CsKAg2Te2 in P-3m1 was studied in TM, where its electron effective mass equals 0.10 m_e.
ZnSnSb2 (zinc tin antimonide) in I-42d (biaxially strained by +1.5% in the (110) plane) was studied in DFT (PBEsol), where its lowest optical phonon at the zone centre (negative if imaginary) equals 45.67 cm⁻¹.
Within SCAN+rVV10, In5AlAs2Sb4 in P3m1 (+2% biaxial strain in the (0001) plane, other dimensions held) is found to have an energy relative to the unstrained cell of 8.436 meV/atom and a mean in-plane stress, positive in tension of 2.270 GPa.
Within r2SCAN+D3(BJ)-ATM, ordered Cd0.75Zn0.25Se0.25Te0.75 in R3m (biaxially strained by -0.75% in the (10-10) plane) is found to have an energy relative to the unstrained cell of 0.800 meV/atom and a mean in-plane stress, positive in tension of -0.544 GPa.
Within DFT-LDA, NiGaGe in P4/nmm is found to have a density of states within about 0.4 eV of the Fermi level of 0.393 states/eV per atom.
KLiCdTe2 in I-4m2 was studied in DFT (PBEsol), where its formation energy equals -0.83 eV/atom.
Within HSEsol, Hf4InPtN2 in P-6m2 is found to have a density of states within about 0.2 eV of the Fermi level of 0.354 states/eV per atom.
Within DFT (PBEsol), BaCa2Sb2 in P-3m1 is found to have a formation energy of -1.06 eV/atom.
Within DFT (PBEsol), Cs4BeAs2 in R-3m (remark: doubtful) is found to have a mean electronic relative permittivity of 5.255, a mean lattice thermal conductivity at 300 K of 0.524 W/(m K), a lattice thermal conductivity across the c axis at 300 K of 0.537 W/(m K), a lattice thermal conductivity along the c axis at 300 K of 0.497 W/(m K), a mean lattice thermal conductivity at 300 K with a single isotope of each element of 0.524 W/(m K) and a long-wavelength refractive index (mean over directions) of 2.292.
TiV2Ru in F-43m (at 6 GPa) was studied in mBEEF, where its volume equals 13.3 Å³/atom.
Mg2Y3Al in P-3m1 was studied in PET-OMAD-S (machine-learned potential), where its formation energy equals -0.22 eV/atom.
Cd5Se2Te3 in R3m was studied in DFT (PBEsol), where its volume equals 31.7 Å³/atom.